{"compound": "SrAlF6", "space_group": "Fm-3m", "system": "+3.6% biaxial strain in the (001) plane", "method": "HSE", "volume [A^3/atom]": 20}
{"compound": "GaBiIn2S6", "space_group": "#8", "method": "MACE-MPA-0+D3(BJ) (machine-learned potential)", "volume [A^3/atom]": 24}
{"compound": "WAlO4", "space_group": "Cmmm", "system": "-1% biaxial strain in the (001) plane", "method": "r2SCAN+SOC", "DOS near EF (about ±0.2 eV) [states/eV per atom]": 0.161}
{"compound": "Ba2GeO4", "space_group": "I4/mmm", "method": "r²SCAN", "remark": "doubtful", "κL along the c axis at 300 K [W m⁻¹ K⁻¹]": 3.687}
{"compound": "Cu2CaGeS2Te2", "space_group": "Fmm2", "method": "HSE", "calculated lowest direct band-gap energy E_dir [eV]": 2.010, "harmonic average of the effective mass of holes over crystal directions [m0]": 0.494}
{"compound": "SrPd", "space_group": "#166", "method": "PET-MAD-S 1.6 (machine-learned potential)", "volume [A^3/atom]": 34}
{"compound": "RbCdYBr5Cl", "space_group": "#1", "method": "LDA", "remark": "doubtful: it includes the strain energy of another functional's geometry", "mixing energy relative to RbCdYBr6 and RbCdYCl6 in the P312 structure [meV/atom]": -0.995}
{"compound": "SnCSi", "space_group": "#44", "system": "-1.2% biaxial strain in the (001) plane", "method": "GGA-PBEsol", "volume [A^3/atom]": 17}
{"compound": "ordered Sn0.25Ge0.75O2", "space_group": "#148", "method": "HSE", "remark": "doubtful: the cell and its end members may not have kept one structure", "mixing energy relative to SnO2 and GeO2 in the Pa-3 structure [meV/atom]": -11.37}
{"compound": "Sn3Si6C", "space_group": "Imm2", "method": "HSE", "calculated energy band gap [eV]": 0.0}
{"compound": "YSc2Ni3", "space_group": "P4/mmm", "system": "on the lattice of YSc2Pd3", "method": "r²SCAN", "c-axis resistivity–mean free path product [10⁻¹⁶ Ω m²]": 9.755}
{"compound": "B4P2BiSb", "space_group": "#115", "method": "HISS", "calculated energy band gap [eV]": 1.1}
{"compound": "MnSeF", "space_group": "#156", "method": "r2SCAN+rVV10", "total magnetic moment per atom [Bohr magnetons per atom]": 1.3}
{"compound": "CaBi2HfO6", "space_group": "R3", "system": "-3.6% biaxial strain in the (0001) plane", "method": "GGA-PBEsol", "volume [A^3/atom]": 14}
{"compound": "Ti3Te5Se", "space_group": "#146", "method": "rVV10", "remark": "without LO-TO splitting", "maximum zone-center phonon frequency (no LO-TO splitting) [cm^-1]": 256}
{"compound": "TaVWRu", "space_group": "P4mm", "system": "-4.5% uniaxial strain along [110], other dimensions held", "method": "PET-MAD-S 1.6 (machine-learned potential)", "lowest ω_opt(Γ) (< 0 if imaginary) [cm^-1]": 129.3}
{"compound": "Gd3GaO6", "space_group": "#146", "method": "MACE-MPA-0 (machine-learned potential)", "bulk modulus K [GPa]": 127}
{"compound": "Sc4BiSb3S4", "space_group": "#107", "method": "optB88-vdW", "remark": "doubtful: it includes the strain energy of another functional's geometry", "E_f [eV per atom]": -1.3}
{"compound": "Ag2ZnCl4", "space_group": "#82", "method": "GGA-PBEsol", "harmonic average of the effective mass of holes over crystal directions [m0]": 1.929, "polycrystalline shear modulus in the Voigt-Reuss-Hill approximation [GPa]": 4.19, "Young's modulus (Voigt–Reuss–Hill average) [GPa]": 11.31, "single-crystal elastic constant C11 [GPa]": 20.06, "single-crystal elastic constant C12 [GPa]": 16.20, "single-crystal elastic constant C13 [GPa]": 9.52}
{"compound": "ordered KBr0.5I0.5", "space_group": "#166", "method": "optB88-vdW", "lowest ω_opt(Γ) (< 0 if imaginary) [cm^-1]": 64.88}
{"compound": "KSbTe2", "space_group": "C2/c", "method": "GGA-PBEsol", "E_f [eV per atom]": -0.5}
{"compound": "HfVCN", "space_group": "#31", "method": "r2SCAN+D3(BJ)", "DOS near EF (about ±0.2 eV) [states/eV per atom]": 0.288}
{"compound": "Co3PdC", "space_group": "Pm-3m", "method": "rSCAN", "volume [A^3/atom]": 11}
{"compound": "MoIr2Al", "space_group": "#123", "method": "GGA-PBEsol", "volume [A^3/atom]": 14}
{"compound": "In2Ga3Sb3As2", "space_group": "R3m", "method": "N12-SX", "calculated energy band gap [eV]": 0.0}
{"compound": "LiAgSe", "space_group": "#216", "method": "rSCAN", "E_f [eV per atom]": -0.7}
{"compound": "In2Ga2AsP3", "space_group": "#160", "system": "at 2 GPa", "method": "r²SCAN", "relative volume change [%]": -2.812}
{"compound": "LuSbI6", "space_group": "C2", "system": "-1% biaxial strain in the (001) plane", "method": "HSE06+D3(BJ)", "calculated energy band gap [eV]": 2.9}
{"compound": "Ti4CuGa", "space_group": "I422", "method": "HSE", "calculated energy band gap [eV]": 0.0}
{"compound": "SrYZn", "space_group": "#139", "method": "GGA-PBEsol", "DOS near EF (about ±0.2 eV) [states/eV per atom]": 1.512, "polycrystalline shear modulus in the Voigt-Reuss-Hill approximation [GPa]": 12.75, "Young's modulus (Voigt–Reuss–Hill average) [GPa]": 33.66, "single-crystal elastic constant C11 [GPa]": 46.07, "single-crystal elastic constant C12 [GPa]": 23.77, "single-crystal elastic constant C13 [GPa]": 22.83}
{"compound": "RbCdYBrCl5", "space_group": "#1", "method": "GGA-PBEsol", "static dielectric constant κ": 7}
{"compound": "scandium orthoniobate", "space_group": "#216", "method": "r2SCAN+D3(BJ)-ATM", "lowest ω_opt(Γ) (< 0 if imaginary) [cm^-1]": 32.60, "average high-frequency dielectric constant": 2.415, "n_avg (long-wavelength limit, mean over directions)": 1.554, "extraordinary minus ordinary refractive index": 0.000}